Computed values

Calculations on LiPo4Te3 in Pm-3m, no. 221 with r²SCAN+rVV10 yield a volume of 33.2 Å³/atom.
With r²SCAN, we obtain for a (101) slab of Li3PS4 in I-42m, no. 121 a surface energy of 0.35 J m⁻².
Calculations on barium zinc silicide (BaZnSi5) in Pnma, no. 62 with r²SCAN yield a calculated density of 3.91 g/cm³, a decomposition energy ΔE_d (compound minus competing phases) of 36 meV/atom, an E_coh of 4.03 eV per atom and a Fermi-level density of states of 0.11 per eV per atom.
With r²SCAN+U, we obtain for lanthanum tantalum vanadium oxide (La3TaV2O9) in P21/c, no. 14 (gap: own, wavelength: 589, thickness: 50) a calculated energy of the absorption threshold above the fundamental gap of 0.13 eV, a calculated Kane energy at the minimum direct band gap of 0.01 eV, a n at 589 nm of 1.71 and a Δn at 589 nm of 0.381.
Calculations on HgZn3O4 in Pmn21 with HSE yield a calculated E_g (direct) of 1.23 eV.
With r²SCAN+rVV10, we obtain for the (0001) surface of Cs2PtIr2Te6 in P-31m (remark: may be polar) a surface energy of 0.64 J m⁻².
Calculations on 2H-MoSe2 in P63/mmc with PBEsol, with the gap widened to HSE06's yield an electronic dielectric constant with a scissor shift to the HSE06 band gap of 12.0 and a static permittivity ε_s (HSE06-corrected band gap) of 12.3.
Calculations on Ca3GeMg6Si3Sn in P4mm, no. 99 with r²SCAN yield a volume of 23.1 Å³/atom.
With r²SCAN, we obtain for In5Mo2S4 in R-3m a volume of 22.6 Å³/atom.
With GGA-PBEsol, we obtain for F4Ga2O in Cc, no. 9 a calculated density of 5.11 g/cm³ and a decomposition energy ΔE_d (compound minus competing phases) of 41 meV/atom.
Calculations on AuLa3O10PbPd3 in Pm, no. 6 with r²SCAN yield a formation energy per atom of -1.98 eV per atom.
Calculations on vanadium boride (V5B6) in Cmmm, no. 65 with anisotropic Eliashberg theory in r²SCAN yield a superconducting transition temperature from anisotropic Eliashberg theory in r2SCAN, including any correction for spin-orbit coupling of 0.0 K.